Simulation summary

HfZrO4 in Pc, C on O's site next to Y on Zr's site, polar orthorhombic phase, Hf and Zr in alternate (001) planes, charge +2, at a 4-fold site of O, C1 symmetry
functional: PBEsol at r2SCAN's lattice
average distance between the defect C atom and 2 neighboring O atoms: 1.388 Å

α-Al<sub>2</sub>O<sub>3</sub>, pair made of a Ga dopant on an Al site and a C dopant on an O site (Ga<sub>Al</sub>–C<sub>O</sub>), charge +3, C1 symmetry
functional: HSE06 at r2SCAN's lattice
average distance between the defect C atom and 2 neighboring O atoms: 1.405 Å

monoclinic O<sub>2</sub>Zr in P2<sub>1</sub>/c, pair made of a Ga dopant on a Zr site and a C dopant on an O site (Ga<sub>Zr</sub>–C<sub>O</sub>), charge +2, at a 3-fold site of O, C1 symmetry
functional: PBEsol at r2SCAN's lattice
average distance between the defect C atom and 2 neighboring O atoms: 1.334 Å